formula & symmetry & theory & remark & result \\
\hline
La2Ni3ZnP4 & P-4m2 & r²SCAN & - & mean imaginary part of the interband dielectric function from 800 to 2500 nm 27 \\
potassium ditellurite (K2Te2O5) & P21/c & r²SCAN & - & n-type DOS effective mass 2.5 mₑ; conduction band effective density of states Nc at room temperature 9.8e+19 per cm³; energy difference between the first and second conduction bands 0.00 eV; hole effective mass mh* 2.5 mₑ; DOS effective mass m*_DOS (holes) 3.8 mₑ; valence band effective density of states Nv at room temperature 1.9e+20 per cm³ \\
Na3PaNp2N6 & C2/m & r2SCAN shifted to the HSE06 gap & - & long-wavelength limit of the optical refractive index n∞ 2.45; high-frequency dielectric constant ε∞ 5.99; RI at 589 nm 2.66; Δn (long-wavelength limit) 0.677; birefringence at 589 nm 0.797; threshold energy for direct absorption of 1 per micrometer 2.39 eV \\
Ag2AuZn & I4/mmm & r²SCAN & metallic, and in good metals electrons carry most of the heat & B/G ratio 4.90; compressional wave velocity 3.48 km s⁻¹; transverse speed of sound 1.39 km s⁻¹; average sound speed v_avg 1.58 km s⁻¹; ΘD 185 K; minimum lattice thermal conductivity 0.54 W/mK \\
Ir3PtGe4 & Pm & r²SCAN & - & shear modulus 74.4 GPa; E-modulus 197 GPa; Poisson's ratio ν 0.32; density ρ 14 g/cc; bulk modulus 179 GPa; universal anisotropy factor AU 0.45 \\
ordered Ba0.5Sr0.5Au & Amm2 & r²SCAN & - & PDOS(EF) of barium 5d orbitals per eV per atom of Ba 0.91; PDOS(EF) of strontium 4d orbitals per eV per atom of Sr 0.68; PDOS(EF) of gold 5d orbitals per eV per atom of Au 0.039 \\
LiHgI & Cmcm & r2SCAN+rVV10 & - & c-axis hole mass mh,c 0.38 mₑ; effective hole mass parallel to a 0.89 mₑ; mh* (∥ b) 18 mₑ \\
AcNiPuS4 & P-1 & r²SCAN & - & Ni–S nearest-neighbor distance 2.20 Å; Pu–S nearest-neighbor distance 2.79 Å; Ac–S nearest-neighbor distance 2.90 Å \\